DFT results

PBEsol predicts that an α-In₂Se₃-type In₂S₃ monolayer (under -2% biaxial strain, homogeneous polarization switching with fixed lattice constants) (remark: not checked against measurements; rough) has a barrier out of a deeper well on the path of 101 meV per 5-atom cell. LDA predicts that monolayer In₂Se₃ with the α-In₂Se₃-type structure (under -2% biaxial strain, homogeneous polarization switching with fixed lattice constants) (remark: not checked against measurements; rough) has a barrier out of a deeper well on the path of 91 meV per 5-atom cell.